First-principles data

| Crystal | Space group | Theory | Modulus of rigidity [GPa] | Elastic modulus [GPa] |
|---|---|---|---|---|
| Cu2MoO4 | C2/c | r2SCAN+rVV10 | 31 | 82 |
| Ag2Al2S3Te | C2 | DFT (r2SCAN) | 19 | 51 |
| N4O2Ti9 | P-3c1 | DFT (r2SCAN) | 138 | 345 |
| B2Ca3Rh7 | R-3m | DFT (r2SCAN) | 57 | 150 |
| Ba2Cu2S3 | C2/m | r2SCAN+rVV10 | 18 | 48 |
| Co8MgZr3 | R3m | DFT (r2SCAN) | 39 | 109 |
| Al2S3 | R-3c | DFT (r2SCAN) | 60 | 151 |
| Ge2MnSe4 | C2/m | r2SCAN+rVV10 | 17 | 42 |